GGA-PBEsol run on MgZrPdAg (F-43m) finished: density ρ = 7.725 g/cm3, mean nearest-neighbor separation = 2.845 Å, cell length a = 6.570 Å, average nearest-neighbor distance at the 8-coordinate Ag site = 2.845 Å
GGA-PBEsol run on Ti4TaCrSi4 (P3m1) finished: density ρ = 5.415 g/cm3, mean nearest-neighbor separation = 2.439 Å, cell length a = 3.294 Å, c-axis length = 17.52 Å, average nearest-neighbor distance at the 6-coordinate Si site = 2.480 Å
r²SCAN run on HfTi2V2N5 (R3m) finished: density ρ = 7.735 g/cm3, mean nearest-neighbor separation = 2.110 Å, cell length a = 3.018 Å, c-axis length = 36.44 Å, average nearest-neighbor distance at the 6-coordinate V site = 2.099 Å
r²SCAN run on Ru6Al5Si (Cmmm) finished: density ρ = 8.144 g/cm3, mean nearest-neighbor separation = 2.543 Å, cell length a = 4.198 Å, lattice parameter b = 12.60 Å, c-axis length = 5.934 Å, average nearest-neighbor distance at the 8-coordinate Si site = 2.532 Å
HSE06 run on PbHgZn2Te4 (P3m1) finished: density ρ = 6.293 g/cm3, mean nearest-neighbor separation = 2.779 Å, cell length a = 4.473 Å, c-axis length = 15.97 Å, average nearest-neighbor distance at the 4-coordinate Hg site = 2.801 Å
r²SCAN run on Ca2Pt2Zn (Immm) finished: density ρ = 8.530 g/cm3, mean nearest-neighbor separation = 2.749 Å, cell length a = 4.224 Å, lattice parameter b = 5.683 Å, c-axis length = 8.690 Å, average nearest-neighbor distance at the 4-coordinate Pt site = 2.708 Å
HSE06 run on AgBa2Fe2N3 (Cc) finished: density ρ = 6.075 g/cm3, mean nearest-neighbor separation = 2.153 Å, cell length a = 7.102 Å, lattice parameter b = 11.83 Å, c-axis length = 6.982 Å, β (conventional cell) = 91.71 deg
r²SCAN run on Sc2Cu (I4/mmm) finished: density ρ = 4.236 g/cm3, mean nearest-neighbor separation = 2.787 Å, cell length a = 3.222 Å, c-axis length = 11.59 Å, average nearest-neighbor distance at the 12-coordinate Cu site = 2.932 Å
HSE06 run on BaSiAs2O8 (C2/m) finished: density ρ = 4.527 g/cm3, mean nearest-neighbor separation = 1.776 Å, cell length a = 8.082 Å, lattice parameter b = 5.198 Å, c-axis length = 7.760 Å, β (conventional cell) = 94.18 deg
r²SCAN run on Hf8SiC3 (R-3m) finished: density ρ = 11.58 g/cm3, mean nearest-neighbor separation = 2.289 Å, cell length a = 6.609 Å, c-axis length = 16.96 Å, average first-shell bond length around the Hf site = 2.276 Å
r²SCAN run on In2Ga3P4Sb (Cm) finished: density ρ = 4.761 g/cm3, mean nearest-neighbor separation = 2.427 Å, cell length a = 13.40 Å, lattice parameter b = 4.075 Å, c-axis length = 9.982 Å, β (conventional cell) = 118.9 deg
r²SCAN run on SnGe5Se6 (P2/m) finished: density ρ = 5.746 g/cm3, mean nearest-neighbor separation = 2.802 Å, cell length a = 6.982 Å, lattice parameter b = 4.016 Å, c-axis length = 9.849 Å, β (conventional cell) = 90.11 deg